Pd at the (10-12)[1-210] symmetric tilt grain boundary in hcp Ru, one solute atom per 0.69 nm²
functional: RPBE
remark: the same calculation in r2SCAN missed its lab check
segregation energy from a substitutional site in bulk Ru (negative if bound) (most stable site): -0.33 eV